According to DFT-r2SCAN, wurtzite LiCl has a high-frequency relative permittivity of 2.39, a frequency of the lowest Γ-point optical mode of 75 1/cm, a maximum zone-center phonon frequency with LO-TO splitting of 445 1/cm and a mean infrared-active phonon frequency of 323 1/cm. In experiments on LiCl (Fm-3m), the electronic permittivity is 2.75. At the r²SCANh level, TlTaO₃ (thallium tantalum oxide) (Pm-3m) shows a high-frequency relative permittivity of 6.30, a frequency of the lowest Γ-point optical mode of -171 1/cm and a maximum zone-center phonon frequency with LO-TO splitting of 656 1/cm. At the DFT-r2SCAN level, Cs4OF2 (Cmmm) shows a high-frequency relative permittivity of 3.13. At the r²SCAN0 level, CsAlO₂ (cesium aluminum oxide) (P2/m) shows a high-frequency relative permittivity of 2.80, a frequency of the lowest Γ-point optical mode of 36 1/cm and a maximum zone-center phonon frequency with LO-TO splitting of 947 1/cm. At the HSE06, on the structure from r²SCAN+U level, LaFeF₆ (lanthanum iron fluoride) (R-3) shows a high-frequency relative permittivity of 2.75. According to DFT-HSE06, LiAgTiO₃ (lithium silver titanium oxide) (R3c) has a high-frequency relative permittivity of 4.54, a frequency of the lowest Γ-point optical mode of -83 1/cm and a maximum zone-center phonon frequency with LO-TO splitting of 805 1/cm. At the DFT-r2SCAN level, Ba₃SrZr₄O₁₂ (barium strontium zirconium oxide) (Cmcm) shows a high-frequency relative permittivity of 4.43, a frequency of the lowest Γ-point optical mode of -37 1/cm and a maximum zone-center phonon frequency with LO-TO splitting of 798 1/cm. At the DFT-r2SCAN level, MnSiP₅ (P-1) shows a high-frequency relative permittivity of 18.07, a lowest optical phonon frequency of 161 1/cm, a maximum zone-center phonon frequency with LO-TO splitting of 537 1/cm, a maximum refractive index n over all polarization directions of 4.31 and a ⟨Z*⟩(Mn) of -6.70 e. At the r²SCANh level, BaSrZr₂S₆ (barium strontium zirconium sulfide) (Pmc2₁) shows a high-frequency relative permittivity of 7.46, a frequency of the lowest Γ-point optical mode of 52 1/cm and a maximum zone-center phonon frequency with LO-TO splitting of 420 1/cm. At the r²SCAN+U level, W₃TeO₁₂ (P1) shows a high-frequency relative permittivity of 5.66, a lowest optical phonon frequency of 63 1/cm, a maximum zone-center phonon frequency with LO-TO splitting of 1047 1/cm, a maximum refractive index n over all polarization directions of 2.41 and a max. principal BEC of W of 10.58 e. At the DFT-r2SCAN level, RbTe2O6 (C2/m) shows a high-frequency relative permittivity of 4.35, a frequency of the lowest Γ-point optical mode of 44 1/cm and a maximum zone-center phonon frequency with LO-TO splitting of 819 1/cm. According to DFT-HSE06, TiSb2O5 (P21/m) has a high-frequency relative permittivity of 3.39, a frequency of the lowest Γ-point optical mode of 19 1/cm and a maximum zone-center phonon frequency with LO-TO splitting of 940 1/cm. According to HSE06, on the structure from r²SCAN+U, CuV₂O₆ (copper vanadium oxide) (P-1) has a high-frequency relative permittivity of 4.53. According to DFT-HSE06, TaInO₂F₂ (P4/mmm) has a high-frequency relative permittivity of 3.87, a frequency of the lowest Γ-point optical mode of -88 1/cm and a maximum zone-center phonon frequency with LO-TO splitting of 790 1/cm. At the HSE06, on the structure from r²SCAN level, LiGdTi2O6 (Cmc21) shows a high-frequency relative permittivity of 4.73. At the PBE0 level, Ba₄Ca₂Si₆O₁₂C₃N₈ (P-1) shows a high-frequency relative permittivity of 2.91, a frequency of the lowest Γ-point optical mode of 48 1/cm and a maximum zone-center phonon frequency with LO-TO splitting of 2168 1/cm. At the DFT-r2SCAN level, Pb2Y3SbTe8 (C2/m) shows a high-frequency relative permittivity of 10.79. According to r²SCAN0, Re₂LuPr₂CsO₁₂ (R-3) has a high-frequency relative permittivity of 2.93, a frequency of the lowest Γ-point optical mode of -14 1/cm and a maximum zone-center phonon frequency with LO-TO splitting of 964 1/cm. According to DFT-r2SCAN, ZrTiO₄ (zirconium titanium oxide) (I4₁/a) has a high-frequency relative permittivity of 5.51, a frequency of the lowest Γ-point optical mode of 134 1/cm, a maximum zone-center phonon frequency with LO-TO splitting of 840 1/cm and a mean infrared-active phonon frequency of 178 1/cm. At the HSE06, on the structure from r²SCAN level, Ba₃Sc₂IrO₉ (barium scandium iridium oxide) (P-3m1) shows a high-frequency relative permittivity of 4.86. According to DFT-r2SCAN, Be₂Sr₈GeSi₅B₄O₂₈ (P1) has a high-frequency relative permittivity of 2.88, a frequency of the lowest Γ-point optical mode of 77 1/cm and a maximum zone-center phonon frequency with LO-TO splitting of 1456 1/cm. At the DFT-r2SCAN level, Al₂TiO₅ (aluminum titanium oxide) (Pnnm) shows a high-frequency relative permittivity of 3.59, a frequency of the lowest Γ-point optical mode of 54 1/cm, a maximum zone-center phonon frequency with LO-TO splitting of 1013 1/cm, a lowest polar phonon frequency of 112 1/cm and a birefringence in the static limit of 5.41. According to HSE06, on the structure from r²SCAN, TiTaVO₆ (titanium tantalum vanadium oxide) (P4₂nm) has a high-frequency relative permittivity of 5.45. At the DFT-r2SCAN level, Rb₃PO₄ (Pnma) shows a high-frequency relative permittivity of 2.42, a frequency of the lowest Γ-point optical mode of 44 1/cm and a maximum zone-center phonon frequency with LO-TO splitting of 1053 1/cm.